First-principles data

formula & system & theory & remark & result \\
\hline
a free-standing (001) film of 6 cation layers cut from polar orthorhombic (Pca21) HfO2 & polar axis c, with 1 × (OH⁻ added on the positive face and H⁺ added on the negative face) per 26 Å² cell & one-shot HSE06 on r2SCAN+rVV10 orbitals and geometries & not checked against measurements; sensitive to the arrangement of H; the k-mesh can miss a band edge & ionization potential of the positively poled surface 7.28 eV; E_vac − E_VBM at the negative polar surface 7.18 eV; P+ surface electron affinity 2.14 eV; EA (negative polar face) 2.04 eV; calculated E_g (counting any surface states) 5.14 eV \\
unsupported 8-cation-layer Hf₀.₅Zr₀.₅O₂ (112) slab cleaved from the tetragonal P42/nmc phase & 3 O replaced (2 F for each) per 37 Å² surface cell per side, layer-by-layer Hf/Zr ordering, indices of the 3.6 × 3.6 × 5.2 Å bulk cell & one-shot HSE06 on r2SCAN+rVV10 orbitals and geometries & not checked against measurements; the film left that phase as it relaxed, and what it became depends on the search; the k-mesh can miss a band edge & energy from the valence band maximum to the vacuum level (average of both surfaces) 10.54 eV; χ (mean of both faces) 4.45 eV; calculated E_g (counting any surface states) 6.10 eV \\